First-principles data

revTPSS run on cubic RuPdFe₂Nb₁₂ [Fm-3] (remark: doubtful: it includes the strain energy of another functional's geometry) finished: Nb₆FeRu–Nb₆FePd mixing energy (Pm-3 endmembers as reference) = -7.181 meV atom⁻¹